CuAu-ordered GaAlAs2 (P-4m2), interstitial N, an ordered alloy | DFT-HSE06 | nearest-neighbour N–As distance, charge state +1 1.79 Å | nearest-neighbour N–As distance, charge state 0 1.82 Å | nearest-neighbour N–Al distance, charge state -1 1.79 Å
GeAsSe (Pnna, No. 52), N at an interstitial site | DFT-HSE06 (remark: this charge state isn't settled) | nearest-neighbour N–As distance, charge state +3 1.78 Å | nearest-neighbour N–As distance, charge state +2 1.84 Å